Computed values

Crystal  Symmetry  System  Method  Remark  Result
(11-20)-oriented intermetallic CoPdNi<sub>2</sub> surface  P-6m2, No. 187  film 5.1 angstroms in thickness  vdW-DF-C09  -  density of states within about 0.2 eV of the Fermi level 1.358 states/eV per atom; spin polarisation near the Fermi level -81.49 %; largest spin moment on one atom 1.902 μB
intermetallic Mn<sub>4</sub>Co<sub>3</sub>Ni  P4/mmm, No. 123  -  PBEsol+SOC  -  density of states within about 0.2 eV of the Fermi level 0.828 states/eV per atom; largest spin moment on one atom 3.220 μB; largest orbital moment on one atom, in size 0.046 μB
(1 0 0)-oriented intermetallic Au<sub>6</sub>Cu<sub>3</sub>Ga<sub>2</sub> surface  P-1, No. 2  film 13.7 angstroms in thickness  DFT-LDA  doubtful: the cells may differ in a second way, such as a distortion that only some of them made, so their differences needn't come from the stated change  density of states within about 0.2 eV of the Fermi level 0.320 states/eV per atom
(1 1 0)-oriented intermetallic Hf<sub>2</sub>Au<sub>3</sub> surface  I4/mmm, No. 139  film 9.8 angstroms in thickness  HISS  -  density of states within about 0.2 eV of the Fermi level 0.290 states/eV per atom